B2 YRh
functional: PBE
theoretical density: 7.87 g/cm^3
decomposition energy (negative if stable): -71 meV/atom
cohesion energy: 5.79 eV per atom
Fermi-level density of states: 0.49 per eV per atom

BaTh2N3 (P-3m1), (0001) surface
functional: r2SCAN
E_surf: 0.78 J/m²

Y2GeI2 (No. 166)
functional: optB86b-vdW
ΔE_f: -1.30 eV per atom

Rb2PtF6 (P-3m1)
functional: r2SCAN
ΔE_f: -2.39 eV per atom

ordered Mg0.5Cd0.5Te (No. 160)
functional: r2SCAN
ΔE_f: -0.81 eV per atom

lithium scandium fluoride LiScF4 (No. 88)
functional: r2SCAN
ΔE_f: -3.90 eV per atom

Si:Ga (N_Ga = 10^19.78 cm⁻³, T_growth = 1200 °C)
functional: VASP (PBEsol with hybrid band edges)
remark: in holes, at the solubility limit
log10 of the doping limit in cm⁻³: 20.04

Cu3I2Cl (No. 9)
functional: r²SCAN+rVV10
ΔE_f: -0.29 eV per atom

Sr3Sb2O3 (No. 186)
functional: r2SCAN
calculated VBM–CBM gap: 1.89 eV

intermetallic Na2Eu3 (No. 12)
functional: r²SCAN+rVV10
magnetization M: 0.00 Bohr magnetons per atom

tetragonal CsN3 (No. 140)
functional: r²SCAN+rVV10
ΔE_f: -0.25 eV per atom
observed: formation enthalpy -9.92 kJ/mol

(001)-oriented intermetallic Li4BaNi surface (No. 125), non-spin-polarized
functional: r2SCAN
E_surf: 0.37 J/m²